Simulation summary

Co₄Fe₂GaSi (P4/mmm, no. 123)
functional: r2SCAN meta-GGA
heat of formation: -0.35 eV/atom